Within r2SCAN meta-GGA, an extra Mo atom in amorphous Y2Si2O7 (charge 0, mean over cells' lowest sites) (remark: a learned potential made the glass) is found to have a q_Bader(Mo) of 1.08 e and a M_tot of 3 Bohr magnetons.
an extra Mo atom in amorphous MgAl2O4 (charge 0, mean over cells' lowest sites) was studied in r2SCAN meta-GGA (remark: a learned potential made the glass), where its q_Bader(Mo) equals 0.08 e and its M_tot equals 2 Bohr magnetons.
Within r²SCAN on r²SCAN+rVV10 geometries, a Mo atom (in F6Mo; bonded to 6 F, and to Ge of the surface) of reacted MoF6 (split into F5Mo (on Ge) and F (on Si)) on Si0.5Ge0.5(100) with Si–OH and Ge–H on every dimer, alternating sides along the dimer row (coverage 0.82 × 10¹⁴ cm⁻²) (remark: one random arrangement of the alloy; other products may be lower) is found to have an atoms-in-molecules (AIM) charge on Mo in the ground state of 2.60 e.
Mo migration by the vacancy mechanism in TiSi (Pnma) (on Ti's site, paired with a vacancy of Ti, axes b < c < a) was studied in r2SCAN meta-GGA, where its Bader charge of Mo in the lowest-energy configuration equals 0.27 e, its magnetic moment of Mo in the lowest-energy state equals 0 Bohr magnetons, its defect-induced volume change upon relaxation, lowest-energy state equals -4.8 Å3, its shortest Mo–Si interatomic distance in the most stable configuration equals 2.53 angstrom and its shortest Mo–Ti interatomic distance in the most stable configuration equals 3.20 angstrom.
Within r2SCAN meta-GGA, interstitial Mo in amorphous ZrSiO4 (q = +4, average of the lowest-energy sites of the cells) (remark: a learned potential made the glass) is found to have a q_Bader(Mo) of 2.29 e and a M_tot of 1 Bohr magnetons.
Within r²SCAN on r²SCAN+rVV10 geometries, a Mo atom (in ClMoO2; bonded to 2 O and Cl, and to As of the surface) of the adsorbed product of the step MoO2Cl2 → MoO2Cl* + Cl* on bare InAs(110) (coverage 0.64 per nm²) (remark: the product may have lower forms; less sure, as electrons probably drifted into a level that the hole pulls down) is found to have a Bader charge of Mo with the core hole (hole charge included) of 1.68 e and a change in adsorbate Bader electron population from the ground state to the core-hole state (overestimates electron transfer) of 0.97.
an extra Mo atom in OSG (SiCOH) in which one quarter of the bridges are CH2 (charge state 0, averaged over cells) was studied in r2SCAN meta-GGA (remark: the glass is a bond-switching model), where its Bader charge of Mo at the migration saddle point equals 0.81 e and its E_strain of the glass (transition state of migration) equals 5.08 eV.
Within r²SCAN on r²SCAN+rVV10 geometries, a surface Mo atom (bonded to 10 Mo, and to F of the adsorbate; 0.1 Å above the adsorbate-free surface's top heavy atom) beside reacted SiMe3F (split into C2H6FSi (on Mo) and CH3 (on Mo)) on bare Mo(110) slab (coverage 0.89 × 10¹⁴ cm⁻²) (remark: other products may be lower) is found to have an atoms-in-molecules (AIM) charge on Mo in the ground state of 0.16 e and a Bader charge of Mo with the core hole (hole charge included) of -0.28 e.
Mo substituting for Ti in titanium disilicide (Cmcm) was studied in r2SCAN meta-GGA, where its Mo Bader charge equals 0.31 e, its local magnetic moment on Mo equals 0 Bohr magnetons, its relaxation volume equals -1.2 Å3 and its nearest Mo–Si separation equals 2.59 angstrom.
Within r2SCAN meta-GGA, interstitial Mo in amorphous Hf2Si2O5N2 (charge state 0, averaged over cells) (remark: a learned potential made the glass) is found to have a Mo Bader charge, initial configuration of migration of 0.95 e, a net spin moment at the start of migration of 1 Bohr magnetons, a distance from Mo to its nearest atom at the start of migration of 2.06 angstrom and an initial-state strain energy of the glass matrix for migration of 3.79 eV.
The Se-Re pair (Se_S–Re_Mo) in 2H-molybdenum disulfide (2H polytype, at the measured lattice, charge +1, atom: Mo with 5 S at 2.40 Å and 1 Se at 2.52 Å, 2.5 Å from the defect) was studied in r2SCAN meta-GGA, where its QTAIM atomic charge of Mo in the ground state equals 1.22 e and its Bader charge difference Δq of Mo (defective minus pristine crystal) equals -0.02 e.
Within r²SCAN on r²SCAN+rVV10 geometries, a Mo atom (bonded to 2 O and 2 Cl, and to 2 O of the surface) of intact adsorbed MoO2Cl2 on hydroxylated hexagonal La2O3(0001), with 10.0 OH per nm² (coverage 0.83 per nm²) (remark: one of several forms of this termination; the surface is metastable, as it has a lower form; partly dissociated, with a bond stretched by over 18%; a bond of the surface opens) is found to have an atoms-in-molecules (AIM) charge on Mo in the ground state of 2.60 e.
Within r2SCAN meta-GGA, the O-Mo pair (O_i–Mo_In) in bixbyite indium oxide (Ia-3) (charge +3, on the In site with 6 O at 2.13 to 2.23 Å, atom: Mo with 7 O at 1.84 to 2.10 Å, part of the defect) is found to have a QTAIM atomic charge of Mo in the ground state of 2.76 e.